At the PET-OMAD-S (machine-learned potential) level, Al2ScN3 in Imm2 shows a V/N of 11.6 A^3/atom.
According to rVV10, SnZr2S2Se4 in P3m1 (+2.4% uniaxial deformation along [11-20]) has a V/N of 25.6 A^3/atom.
At the r2SCAN level, Ga2MgSe3Te in P1 (+1.5% uniaxial deformation along [010]) shows a V/N of 27.5 A^3/atom.
According to PET-OMat-S (machine-learned potential), ZnBeMg2S4 in R3m has a V/N of 20.1 A^3/atom.
At the PET-OMAD-S (machine-learned potential) level, WLuSr2O6 in C2/m shows a V/N of 13.5 A^3/atom.
According to LDA, ZnSrBaF6 in Imm2 has a V/N of 14.3 A^3/atom.
According to r2SCAN, GaLi3 in Fm-3m has a V/N of 15.9 A^3/atom.
At the LDA level, ordered Ge0.625Si0.375 in Cm shows a V/N of 21.5 A^3/atom.